Simulation summary

Experimentally, Bi2Te3 (R-3m) has a formation enthalpy of -77.4 kJ/mol (298 K). With optB88-vdW, we obtain for Bi2Te3 (R-3m, no. 166) (remark: doubtful: it includes the strain energy of another functional's geometry) a formation energy of -0.22 eV/atom. Calculations on Mg6SiSn2 (Immm, no. 71) with PET-OMAD-S (machine-learned potential) yield a formation energy of -0.19 eV/atom. In the lab, NiAl (Pm-3m) shows a formation enthalpy of -118 kJ/mol (β′, 298 K). With DFT-PBEsol, we obtain for B2 NiAl (Pm-3m) a formation energy of -0.68 eV/atom. Calculations on Sb2STe2 (R3m, no. 160) with DFT (LDA) (remark: doubtful: it includes the strain energy of another functional's geometry) yield a formation energy of -0.16 eV/atom. With revPBE+D3(BJ), we obtain for GeSnO4 (C2) (remark: doubtful: it includes the strain energy of another functional's geometry) a formation energy of -1.38 eV/atom. With PBE+D3(BJ), we obtain for a sheet of InGaSSe (P63mc) (1 layer) a formation energy of -0.50 eV/atom. Calculations on TiTaSi4 (C2/m, no. 12) with DFT-PBEsol yield a formation energy of -0.52 eV/atom. With PET-MAD-S 1.6 (machine-learned potential), we obtain for ordered In0.75Ga0.25Sb0.75P0.25 (R3m, no. 160) a formation energy of -0.23 eV/atom. Calculations on an ultrathin sheet of Ge6TeS5 with DFT (LDA) yield a formation energy of -0.17 eV/atom. With PET-OMat-S (machine-learned potential), we obtain for MgPb (C2/m, no. 12) a formation energy of -0.04 eV/atom. With DFT (LDA), we obtain for SnSi5Ge5C (Pm, no. 6) (remark: doubtful: it includes the strain energy of another functional's geometry) a formation energy of 0.22 eV/atom. Calculations on Sn3SiS4Se4 (P1) with DFT-PBEsol yield a formation energy of -0.37 eV/atom.